DFT results

Within PBEsol, PtNi3Ge4 (Pm) is found to have an average distance from the Ge site to the atoms in its nearest-neighbour shell of 2.537 Å.
Ge<sub>5</sub>O<sub>6</sub> (P2<sub>1</sub>/c, #14) was studied in rev-vdW-DF2, where its average distance from the Ge site to the atoms in its nearest-neighbour shell equals 1.936 Å.